DFT results

When a 1T-HfS2-monolayer-supported Ag4 cluster (lowest form found, unreacted with the surface) is calculated with r²SCAN+rVV10 in VASP (remark: this method missed its lab check), the cohesive energy per atom of the adsorbed cluster, including its bonding to the surface, vs. free atoms (positive = bound) is 1.91 eV.